free-standing 2H-MoS2 monolayer with Co at the S site by dielectric-dependent range-separated hybrid r2SCAN => preferred charge state when the Fermi level lies at the middle of the band gap 0.00 e, maximum stable charge state 1 e, lower limit of the stable charge-state range -1 e
S on W's site in free-standing monolayer WS2 (2H) under 2% biaxial tension by HSE (remark: a charge is only barely stable) => preferred charge state when the Fermi level lies at the middle of the band gap 0.00 e, maximum stable charge state 1 e, lower limit of the stable charge-state range -1 e